First-principles data

formula, case, theory, closest nonbonded contact between adsorbate W and surface Cl [Å], largest-magnitude change in W-F bond length on adsorption (signed) [Å]
"WF₆ on mono-Cl-terminated Ge(100)-(2×1), both dimer atoms carrying one Cl each", "undissociated, 0.78 molecules/nm²", r2SCAN+rVV10, 3.99, 0.010